DFT results

When the reaction Ir(C2H4)2(Cp)* → Ir(C2H4)(Cp)* + C2H4* on Ir(111) precovered with 7.4 O per nm² (1.61 nm² cell) is calculated with RPBE//rev-vdW-DF2 (remark: the barrier may be far too high, as the path may not begin at the reactant's lowest pose; any barrier to entering the layer is left out; DFT didn't follow the whole path), the energy of the transition state relative to the gas-phase reactant is 1.79 eV.

When the reaction N2H4* → NH2NH* + H* on Mo(110) precovered with 1.1 C6H6 per nm² (1.75 nm² cell) is calculated with RPBE//rev-vdW-DF2 (remark: any barrier to entering the layer is left out), the energy of the transition state relative to the gas-phase reactant is -0.06 eV.

When the reaction Ru(cymene)(tmm)* → Ru(tmm)* + cymene* on Ru(0001) precovered with 7.5 O per nm² (1.59 nm² cell, cymene: p-cymene, tmm: trimethylenemethane) is calculated with r2SCAN+rVV10//rev-vdW-DF2 (remark: the same calculation in rev-vdW-DF2 missed its lab check on clean surfaces' barriers; the path may rise further; any barrier to entering the layer is left out; only an estimate, as no saddle converged), the energy of the transition state relative to the gas-phase reactant is -0.29 eV.

When the reaction Rh(C2H4)2(acac)* → Rh(C2H4)2* + acac* on Rh(111) precovered with 11.4 Al per nm² (1.57 nm² cell, acac: acetylacetonate) is calculated with r2SCAN+rVV10//rev-vdW-DF2 (remark: the same calculation in rev-vdW-DF2 missed its lab check on clean surfaces' barriers; the layer has a lower arrangement that the search missed; the surface itself rearranges; the search may have missed a lower arrangement of the layer; the slab's lower magnetic state isn't used), the energy of the transition state relative to the gas-phase reactant is -4.62 eV.